Simulation summary

(100)-oriented SiGeO4 surface (P2_1), 4.4 Å thick film / DFT-LDA (remark: doubtful: it includes the strain energy of another functional's geometry) / surface energy: 0.55 J/m²
RbNaHI (P4mm), Te substituting for I, 25% Te / DFT-LDA / calculated widest gap near the Fermi level: 3.150 eV / calculated gap between filled and empty levels: 0.000 eV
(100)-oriented Sr2ZrSnO6 surface (P4/mbm), 11.6 Å thick film / rev-vdW-DF2 (remark: doubtful: it includes the strain energy of another functional's geometry) / surface energy: 1.29 J/m²
YLuO3 (P63/mmc) / GGA-PBEsol / lattice constant a: 3.632 Å / lattice constant c: 12.60 Å / density: 7.197 g/cm³ / mean distance to the nearest neighbour: 2.171 Å / shortest distance between two atoms: 2.097 Å
(110)-oriented MgLaAuAl surface (F-43m), 10.2 Å thick film / GGA-PBE / mean distance to the nearest neighbour: 2.943 Å / distance between the film's outermost nuclei: 8.160 Å / shortest distance between two atoms: 2.896 Å
PbSiS3 (R3c) / GGA-PBEsol / calculated widest gap near the Fermi level: 1.329 eV / calculated gap between filled and empty levels: 1.329 eV
1T-HfSe2, atomically thin sheet, 2L / DFT-LDA / ionization energy: 5.67 eV
AlAs, (110) film, about 12 Å thick, with Sb for the outermost As / GGA-PBE / electron affinity: 4.23 eV
TiAlSi (Pm) / GGA-PBEsol / density of states within about 0.4 eV of the Fermi level: 0.486 states/eV per atom / energy of mixing from TiSi2 and TiAl2 in the Cmcm structure: -24.56 meV/atom
3C-AlN / GGA-PBE / mean electronic relative permittivity: 4.583; vs observed: electronic permittivity 4.2 (zinc blende)
Si3C2Ge (C222_1) / PET-OMat-S (machine-learned potential) / volume: 13.5 Å³ per atom
(11-20)-oriented Cd2AsBr surface (P3m1), 4.2 Å thick film / GGA-PBE / calculated smallest direct gap: 1.545 eV
V2NbBC2 (P3m1) / r²SCAN / volume: 10.0 Å³ per atom
Pb4HfZr3S12 (Pm) / DFT-LDA / mean distance from Zr to its 6 nearest neighbours: 2.532 Å / mean distance from Hf to its 6 nearest neighbours: 2.518 Å
monoclinic Nb6C5 (C2/m) / MACE-MPA-0 (machine-learned potential) / formation energy: -0.61 eV per atom
SnPtSSe3 (P3m1), N dopant on a S site (NS), 1/4 substitution / MACE-MPA-0 (machine-learned potential) (remark: doubtful: it includes the strain energy of another functional's geometry) / substitution energy: 2.50 eV
Nb2CN (Imma), neutral N on the C site (NC) (site 2 of 2), 32-site supercell, all Δμ = 0 relative to the elemental phases / r²SCAN / formation energy: -1.08 eV
VMn7N2 (P4/mmm) / DFT-LDA (remark: doubtful) / formation energy: -0.36 eV per atom
(11-20)-oriented hexagonal close-packed Lu surface, 8.8 Å thick film / GGA-PBEsol / density of states within about 0.2 eV of the Fermi level: 1.882 states/eV per atom
(110)-oriented bcc Fe surface (Im-3m), 13.8 Å thick film / MACE-MPA-0 (machine-learned potential) / surface energy: 2.33 J/m²; vs observed: Fe (Im-3m): mean surface energy 2 J/m² (rounded value)
TiSiC2 (R3m), B dopant on a C site (BC) (next to 1 Si and 3 Ti), 1/14 substitution / r²SCAN (remark: doubtful) / net spin moment of the cell: 1 μB
(101)-oriented CoNiSi4 surface (P4/mmm), 9.2 Å thick film / PBE+rVV10L / density of states within about 0.2 eV of the Fermi level: 0.223 states/eV per atom
BiSbTe3 (R3m), atomically thin sheet, 1 layer thick / DFT-LDA / electron affinity: 4.60 eV
(001)-oriented PdNi2 surface (C2/c), 8.4 Å thick film / GGA-PBEsol / density of states within about 0.2 eV of the Fermi level: 1.687 states/eV per atom / spin polarisation near the Fermi level: -81.17 % / largest spin moment on one atom: 0.779 μB